When CaBiO2F (P21/m) is calculated with r²SCAN, the highest longitudinal-optic (LO) polar mode frequency is 661 1/cm.
We ran r2SCAN and HSE06 on BaZnIrO5 (C2/c) and found that its highest longitudinal-optic (LO) polar mode frequency is 807 1/cm.
When K2PtAs2 (Cmcm) is calculated with r2SCAN and r2SCAN+rVV10, the highest longitudinal-optic (LO) polar mode frequency is 282 1/cm.
We ran r²SCAN on Ca2TiO(PO4)2 (Cc) and found that its highest longitudinal-optic (LO) polar mode frequency is 1195 1/cm.